DFT results

PbHfF7 [Pm] by DFT-r2SCAN -> Pb s-orbital contribution to the top of the valence band 44 %